According to optB88-vdW, Mo6 Ti1 V4 Zr1 (C2/m, no. 12) (remark: doubtful: it includes the strain energy of another functional's geometry) has an enthalpy of mixing ΔH_mix from the Cmmm end members TiV2Mo3 and ZrV2Mo3 of 6.430 meV/atom.
According to r2SCAN, Cs3 Na1 Se1 (Pm-3m, no. 221) has a formation energy from the elements of -0.69 eV atom⁻¹.
According to HSEsol+SOC, Fr2ZnF4 (I4/mmm) has a minimum optical phonon frequency ω_min at the Γ point (imaginary modes negative) of 47.94 1/cm.
At the r2SCAN level, MoPt2-type VNi2 (-2.4% equibiaxial strain in (001)) (remark: without LO-TO splitting) shows an ω_max(Γ) of 301 1/cm.